Calculated properties

Sn3C2Ge (space group Cm) | PET-MAD-S 1.6 (machine-learned potential) | maximum zone-centre vibrational frequency of the computational cell 571.0 cm-1
YSbO3 (space group R3m) | r2SCAN | maximum zone-centre vibrational frequency of the computational cell 717.1 cm-1
chalcopyrite Ga2AsP (space group I-42d) | PET-OMAD-S (machine-learned potential) | maximum zone-centre vibrational frequency of the computational cell 358.8 cm-1
As2 Cr1 Ti1 (space group P-3m1) | SevenNet-0 (machine-learned potential) | maximum zone-centre vibrational frequency of the computational cell 257.8 cm-1
S1 Se2 Zn3 (space group Cmc2_1) | PBEsol | maximum zone-centre vibrational frequency of the computational cell 313.1 cm-1 | mixing energy relative to ZnS and ZnSe in the P63mc structure 3.735 meV atom⁻¹
KAlBiH (space group P3m1) | PBEsol | maximum zone-centre vibrational frequency of the computational cell 1539 cm-1
MgHgSeTe (space group Cm) | SevenNet-l3i5 (machine-learned potential) | maximum zone-centre vibrational frequency of the computational cell 245.7 cm-1
K2PtS2 (space group Cmc21) | r2SCAN | maximum zone-centre vibrational frequency of the computational cell 351.4 cm-1